First-principles data

formula  space group  method  average volume per atom [Å³ per atom]
Ge<sub>3</sub>Zr<sub>5</sub>  No. 193  r2SCAN+D4  19.8